Computed values

Crystal  Space group  Case  Theory  Remark  Electron affinity [eV]
SiTe  Cmc21  sheet, 3 layers  rev-vdW-DF2  -  4.25
CsCuAs (010) surface  C2/m  4.1 Å film  DFT-HSE06  doubtful: this k-mesh is coarse for a metal  2.71
ordered SnS0.5Se1.5  Cm  sheet, 2 layers  r²SCAN+D3(BJ)  doubtful  5.19
Si (010) surface  P2_1/m  5.8 Å film, hydrogen-capped  HLE16  -  3.75
ordered Sr0.8Ca0.2Te (110) surface  I4/mmm  6.6 Å film  DFT-r2SCAN  -  2.39
CuAsO4 (110) surface  I4_1md  9.0 Å film  r²SCAN+D3(BJ)  -  7.61
AgGaS2  Pmn21  (100) surface, 7.8 Å film  MGGAC  -  3.91
SnPo  F-43m  (110) surface, 12.7 Å film  rVV10  -  4.47